r2SCAN run on K2Mg2AsP in P21/m, 2 + 2 superlattice finished: computed bandgap energy = 2.0 eV
PBEsol run on SrAgP in P-6m2 finished: computed bandgap energy = 0.0 eV
PBEsol run on V3Ag in Cmmm (remark: without LO-TO splitting) finished: top zone-centre optical mode = 267 1/cm
LDA run on Rb2CaCl2I2 in I4/mmm, under 4.5 GPa pressure finished: V/N = 30 Å3/atom
r2SCAN+SOC run on HfPtPdCu in I-4m2, (001) biaxial strain, ε = +0.8% finished: N(E) within ~0.2 eV of EF = 0.354 states/eV per atom, average Fermi velocity = 5.688 10⁵ m/s, total energy per atom referenced to zero strain = 1.554 meV atom⁻¹, average in-plane stress (σxx + σyy)/2 (tensile > 0) = 1.970 GPa
PBEsol run on Y2AlInO6 in Cm, ε_biax = -3% in the (100) plane, all other strains zero finished: total energy per atom referenced to zero strain = 29.75 meV atom⁻¹, average in-plane stress (σxx + σyy)/2 (tensile > 0) = -13.41 GPa
r2SCAN run on Ti2MoRu in Fm-3m finished: formation energy per atom = -0.4 eV atom⁻¹
PBEsol run on hexagonal GaP, ε_biax = +1.5% in the (11-20) plane, all other strains zero (remark: doubtful) finished: orientationally averaged electronic relative permittivity εr,∞ = 10.61, long-wavelength index of refraction (isotropic average) = 3.257; vs measured: unstrained GaP (F-43m): electronic permittivity 9.1 (optical dielectric constant), refractive index 3.2 (optical region)
MS0 run on InPd2Cu in Fm-3m finished: formation energy per atom = -0.4 eV atom⁻¹
CHGNet 0.3.0 (machine-learned potential) run on ZnHgO2 in C2/c, (001) biaxial strain, ε = -4.5% finished: total energy per atom referenced to zero strain = 18.23 meV atom⁻¹, average in-plane stress (σxx + σyy)/2 (tensile > 0) = -4.324 GPa
PET-OMat-S (machine-learned potential) run on La3Zn2Ga in P4/mmm finished: formation energy per atom = -0.4 eV atom⁻¹
PBEsol run on CoNiAg4 in P4/mmm finished: V/N = 15 Å3/atom
r2SCAN run on Al6P2AsSb3 in P3m1 finished: V/N = 25 Å3/atom
PBEsol run on Ca2BiI in R-3m (remark: without LO-TO splitting) finished: top zone-centre optical mode = 196 1/cm
rMS-RPBEl run on YSc2AlN4 in Pm finished: harmonic average of the effective mass of holes over crystal directions = 0.521 m_e
r2SCAN run on In3GaSb2As6 in P3m1 finished: V/N = 29 Å3/atom